Li2PbGeSe4 in I-42m, (100) surface, 3.4 Å film | optB86b-vdW (remark: doubtful: it includes the strain energy of another functional's geometry) | surface energy γ: 0.5 J/m^2